DFT results

crystal	space group	functional	highest magnetic moment on any atom [μB]	μ$_{0M}$ [T]	magnetic energy difference ΔE = E$_{other}$ − E$_{FM}$ (lowest-energy other order) [meV per magnetic atom]
Li$_2$TcCl$_6$	#148	r²SCAN+rVV10	2.07	0.00	-6